Computed values

With r²SCAN+rVV10, we obtain for B-N glass (26 at.% N, balance B, mass density 3.061 g cm⁻³) (remark: a learned potential made the glass; the glass is under strong stress) a harmonic heat capacity (100 K) of 0.0933 J/(g K), a harmonic heat capacity (150 K) of 0.256 J/(g K), a harmonic heat capacity (200 K) of 0.463 J/(g K), a harmonic heat capacity (250 K) of 0.678 J/(g K), a harmonic heat capacity (300 K) of 0.882 J/(g K) and a harmonic heat capacity (400 K) of 1.22 J/(g K). With r²SCAN+rVV10, we obtain for amorphous Ta58Pb36Nb6 oxide (remark: a learned potential made the glass) a harmonic heat capacity (100 K) of 0.133 J/(g K), a harmonic heat capacity (150 K) of 0.181 J/(g K), a harmonic heat capacity (200 K) of 0.217 J/(g K), a harmonic heat capacity (250 K) of 0.244 J/(g K), a harmonic heat capacity (300 K) of 0.264 J/(g K) and a harmonic heat capacity (400 K) of 0.291 J/(g K). With r²SCAN+rVV10, we obtain for silicon lanthanum titanium oxide glass (La/(Si+La+Ti) = 0.33, Ti/(Si+La+Ti) = 0.17) (remark: a learned potential made the glass) a harmonic heat capacity (100 K) of 0.210 J/(g K), a harmonic heat capacity (150 K) of 0.309 J/(g K), a harmonic heat capacity (200 K) of 0.386 J/(g K), a harmonic heat capacity (250 K) of 0.447 J/(g K), a harmonic heat capacity (300 K) of 0.496 J/(g K) and a harmonic heat capacity (400 K) of 0.565 J/(g K). With r²SCAN+rVV10, we obtain for tantalum silicon zirconium yttrium oxide glass (Si/(Ta+Si+Zr+Y) = 0.3, Zr/(Ta+Si+Zr+Y) = 0.22, Y/(Ta+Si+Zr+Y) = 0.1) (remark: a learned potential made the glass) a harmonic heat capacity (100 K) of 0.160 J/(g K), a harmonic heat capacity (150 K) of 0.240 J/(g K), a harmonic heat capacity (200 K) of 0.304 J/(g K), a harmonic heat capacity (250 K) of 0.353 J/(g K), a harmonic heat capacity (300 K) of 0.391 J/(g K) and a harmonic heat capacity (400 K) of 0.444 J/(g K). With r²SCAN+rVV10, we obtain for ITZO glass (Sn:Zn:In = 40:36:24) (remark: a learned potential made the glass) a harmonic heat capacity (100 K) of 0.178 J/(g K), a harmonic heat capacity (150 K) of 0.259 J/(g K), a harmonic heat capacity (200 K) of 0.321 J/(g K), a harmonic heat capacity (250 K) of 0.366 J/(g K), a harmonic heat capacity (300 K) of 0.399 J/(g K) and a harmonic heat capacity (400 K) of 0.440 J/(g K). Calculations on amorphous Si52Al28B20 oxide with r²SCAN+rVV10 (remark: a learned potential made the glass) yield a harmonic heat capacity (500 K) of 1.02 J/(g K) and a harmonic heat capacity (600 K) of 1.09 J/(g K). Calculations on Ge-Se-Te glass (38 at.% Se and 18 at.% Te, balance Ge) with r²SCAN+rVV10 (remark: a learned potential made the glass) yield a harmonic heat capacity (100 K) of 0.213 J/(g K), a harmonic heat capacity (150 K) of 0.250 J/(g K), a harmonic heat capacity (200 K) of 0.267 J/(g K), a harmonic heat capacity (250 K) of 0.276 J/(g K), a harmonic heat capacity (300 K) of 0.281 J/(g K) and a harmonic heat capacity (400 K) of 0.286 J/(g K). With r²SCAN+rVV10, we obtain for zirconium hafnium titanium lanthanum oxide glass (Hf/(Zr+Hf+Ti+La) = 0.27, Ti/(Zr+Hf+Ti+La) = 0.19, La/(Zr+Hf+Ti+La) = 0.17) (remark: a learned potential made the glass) a harmonic heat capacity (100 K) of 0.156 J/(g K), a harmonic heat capacity (150 K) of 0.238 J/(g K), a harmonic heat capacity (200 K) of 0.302 J/(g K), a harmonic heat capacity (250 K) of 0.349 J/(g K), a harmonic heat capacity (300 K) of 0.383 J/(g K) and a harmonic heat capacity (400 K) of 0.425 J/(g K). With r²SCAN, we obtain for amorphous Fe54Co24B22 (remark: a learned potential made the glass) a harmonic heat capacity (100 K) of 0.230 J/(g K), a harmonic heat capacity (150 K) of 0.329 J/(g K), a harmonic heat capacity (200 K) of 0.390 J/(g K), a harmonic heat capacity (250 K) of 0.429 J/(g K), a harmonic heat capacity (300 K) of 0.455 J/(g K) and a harmonic heat capacity (400 K) of 0.485 J/(g K). Calculations on yttrium aluminum hafnium oxide glass (Al/(Y+Al+Hf) = 0.15, Hf/(Y+Al+Hf) = 0.13) with r²SCAN+rVV10 (remark: a learned potential made the glass) yield a harmonic heat capacity (100 K) of 0.176 J/(g K), a harmonic heat capacity (150 K) of 0.270 J/(g K), a harmonic heat capacity (200 K) of 0.341 J/(g K), a harmonic heat capacity (250 K) of 0.392 J/(g K), a harmonic heat capacity (300 K) of 0.428 J/(g K) and a harmonic heat capacity (400 K) of 0.473 J/(g K). With r²SCAN+rVV10, we obtain for IGTO glass (In:Sn:Ga = 60:35:5) (remark: a learned potential made the glass) a harmonic heat capacity (500 K) of 0.428 J/(g K) and a harmonic heat capacity (600 K) of 0.441 J/(g K). With r²SCAN+rVV10, we obtain for titanium tantalum germanium niobium oxide glass (Ta/(Ti+Ta+Ge+Nb) = 0.25, Ge/(Ti+Ta+Ge+Nb) = 0.2, Nb/(Ti+Ta+Ge+Nb) = 0.07) (remark: a learned potential made the glass) a harmonic heat capacity (100 K) of 0.182 J/(g K), a harmonic heat capacity (150 K) of 0.279 J/(g K), a harmonic heat capacity (200 K) of 0.356 J/(g K), a harmonic heat capacity (250 K) of 0.415 J/(g K), a harmonic heat capacity (300 K) of 0.460 J/(g K) and a harmonic heat capacity (400 K) of 0.520 J/(g K).